Calculated properties

[r²SCAN] rhodium in place of an zirconium atom in amorphous Ni50Zr50, site-averaged (remark: not checked against measurements; a learned potential made the glass; only 1 site gave a value; sites were chosen for an easy hop of the host's atom): defect-pair binding energy with a neighbouring V_Zr (positive: attractive, negative: repulsive) = -0.24 eV, barrier to jump into a neighbouring Zr vacancy = 0.68 eV